Calculated properties

With r²SCAN, we obtain for Ga3 Ir1 Mg3 (C2/m, No. 12) a computed band gap Eg of 0.00 eV.